According to PBEsol, AuAlS₂ (P3m1, No. 156) has a conduction-band effective mass of 0.31 m₀.
At the r2SCAN level, BaSrOTe (Pma2) (2 + 2 superlattice) shows a conduction-band effective mass of 0.38 m₀.
At the AM05 level, SrCaGe2O6 (Pmma) (2 + 2 superlattice) shows a conduction-band effective mass of 0.17 m₀.
At the r2SCAN level, Sr₄CuAuBi₂ (P4/nmm, No. 129) ((2,2) superlattice) shows a conduction-band effective mass of 0.15 m₀.